DFT results

AgN2Te in #2 / rVV10 / bulk modulus: 8 GPa
SnSe2 in #166 / BEEF-vdW / lowest optical phonon at the zone centre (negative if imaginary): 101.5 cm⁻¹
monoclinic wolframite-type WCuO4 / LDA+SOC (remark: not the ground state) / magnetic moment: 0.14 μB per atom
ScZnAgSe3 in #8 / MACE-MPA-0 (machine-learned potential) / volume: 26.7 Å³ per atom
CdRb2O2 in #72, using the Rb2ZnO2 cell parameters / BEEF-vdW / calculated band gap: 1.71 eV
B2 AlNi, applied [001]–[110] shear of +4.5% / optB88-vdW / density of states within about 0.2 eV of the Fermi level: 0.411 states/eV per atom / mean Fermi velocity: 7.188 10⁵ m/s / energy relative to the unstrained cell: 8.624 meV/atom / shear stress: 5.121 GPa
NiScMg in #63 / LDA (remark: doubtful: it includes the strain energy of another functional's geometry) / formation energy: -0.26 eV per atom
Sn2GeSe3 in #156, biaxially strained by -0.8% in the (11-20) plane / r²SCAN (remark: without LO-TO splitting) / highest zone-center phonon: 185 cm⁻¹